Computed values

Calculations on Li₂TaNbO₆ (P4/m) with GGA-PBEsol yield a harmonic average of the effective mass of holes over crystal directions of 1.771 m_e.

Calculations on YPd3Ge (P4mm) (+2% biaxial strain in the (001) plane) with GGA-PBEsol yield an a of 4.075 angstrom, a lattice parameter c of 5.454 angstrom, a crystallographic density Dx of 8.817 g/cc, a mean distance to the closest neighbouring atom of 2.509 angstrom, a shortest bond length from Y to its first coordination sphere of 2.985 angstrom and a distance from Y to its farthest first-shell neighbor of 3.547 angstrom.

With r2SCAN meta-GGA, we obtain for thiospinel iron diindium tetrasulfide (ferromagnetic) a magnetic moment of 0.6 μB per atom.

With GGA-PBEsol, we obtain for CoWP (Pnma) (+1.8% [001]/[100] shear strain) (remark: doubtful: the average over energy may be far from the value at the Fermi level itself, and can even change the other way) a near-Fermi-level density of states (DOS, window half-width ≈ 0.4 eV) of 0.617 states/eV per atom.

Calculations on a 2D sheet of Nb₂Mo₂S₅Se₃ (in-plane strain: +1%, biaxial) with PW91 (remark: doubtful) yield a work function of 5.9 eV.

With MACE-MPA-0 (machine-learned potential), we obtain for Lu₃GaN₄ (Pm-3m) a bulk modulus B of 192 GPa.

Calculations on RbK2VF7 (P4/mbm) with PBE+U yield an a of 8.153 angstrom and a lattice parameter c of 5.751 angstrom.

With SevenNet-0 (machine-learned potential), we obtain for Y₆ScAlN₈ (C2/m) (uniaxially strained by -2% along [001]) a volume per atom of 14 Å^3/atom.